Calculated properties

Q: What does r2SCAN+rVV10 give for the band of the antisymmetric Al-N stretch of N bonded to three Al and Si (mixed with the Si-C stretch of CH3 bonded to Al and Si; the lower in wavenumber of 2 such; one mode per cell) at the reacting site after the step SiMe3(NMe2) → SiMe3* + NMe2* on bare (10-10) facet of AlN (slab model with a cell area of 0.9 nm²) (remark: the product may have lower forms)?
A: The mean length of the stretching bonds is 1.952 Å, the Cartesian force constant between the bond's two atoms (along the bond) is 5.4 eV/Å² and the share of the named motion in the band is 43 %.

Q: What does HSE06 ΔSCF on r2SCAN+rVV10 geometries give for a C atom (bonded to 3 H and C; one of 2 alike) of intact adsorbed HNEt2 on clean (0001) face of Al2O3 in the alpha phase (areal coverage of 0.73 per square nanometer)?
A: The core-level C 1s binding energy (from the vacuum level of the adsorbate-free surface, calibrated to one measured line) is 290.24 eV.

Q: What does DFT-r2SCAN give for an In atom (bonded to 5 O and 1 H; to 6 O without the defect; 2.32 Å from the defect) at an O vacancy holding one H (charge +1; as H on metal; the missing O was bonded to 2 In and 1 Ga; nearest metals Ga at 1.7 Å, In at 2.1 Å, In at 2.3 Å, Ga at 3.4 Å and Ga at 3.5 Å) in amorphous In-Ga-O with In:Ga = 1:2 (remark: such values missed their lab check, which had only other elements; a learned potential made the glass)?
A: The quadrupole coupling C_Q of ¹¹⁵In is 327 MHz and the field-gradient asymmetry η is 0.81.

Task: estimate the DFT-HSE06 result for the point defect Ca_Sr in cubic TiSrO3 (Pm-3m) (remark: the carriers may be the host's own; a charge may not be stable).
Answer: highest stable charge 2 e

Task: estimate the DFT-r2SCAN result for antipolar orthorhombic Pbca HfO2 with a magnesium cation fraction of 6.25% and a compensating oxygen-vacancy concentration of 3.12% of O sites (lattice-matched to the polar phase's (001) plane under -2% biaxial strain, own minimum-energy orientation, cation disorder from a single Hf30Mg2O62 SQS) (remark: not checked against measurements).
Answer: shortest edge of the pseudocubic cell 4.934 Å, middle edge of the pseudocubic cell 5.116 Å and longest edge of the pseudocubic cell 5.221 Å

Task: estimate the DFT-HSE06 result for w-ZnO with 4.17% Y and 2.08% compensating vacancies on the cation sublattice (cell and ions relaxed to zero stress, one Zn45Y2O48 SQS cell, single ferroelectric domain) (remark: not checked against measurements).
Answer: elastic constant C11 197 GPa, elastic constant C12 112 GPa, elastic constant C13 97 GPa, elastic constant C33 205 GPa and elastic constant C44 42 GPa

Task: estimate the DFT-r2SCAN result for O-doped InAlP2 (P4̅m2), 6.25% O_P, 1.4×10²¹ cm⁻³ (long-range-ordered alloy, regularly spaced neutral dopants, constrained to the pristine r2SCAN cell, no SO coupling) (remark: not checked against measurements; other states lie between the host-like edges).
Answer: computed gap between the doped cell's filled and empty bands (at the sampled k-points) 0.149 eV

Q: What does optB88-vdW//rev-vdW-DF2 give for the reaction SiH3CH3* → SiH2CH3* + H* on Si-terminated CoSi2(111) precovered with 5.4 Co per nm² (1.12 nm² cell) (remark: the same calculation in rev-vdW-DF2 missed its lab check on clean surfaces' barriers; the saddle has no imaginary mode on a rigid slab)?
A: The reverse activation barrier from the separately adsorbed products is 0.47 eV and the energy of the transition state relative to the gas-phase reactant is -1.74 eV.